DFT results

YZnGa (space group P63/mmc) by r2SCAN -> main component Vzz of the EFG tensor at Ga 4.31 ×10²¹ V/m², quadrupole asymmetry parameter for gallium 0.00, abs(CQ) for Ga 17.8 MHz, highest Ga NQR frequency 8.92 MHz
FeNi6Rh (space group P-6m2) by r2SCAN -> main component Vzz of the EFG tensor at Rh 2.24 ×10²¹ V/m², quadrupole asymmetry parameter for rhodium 0.00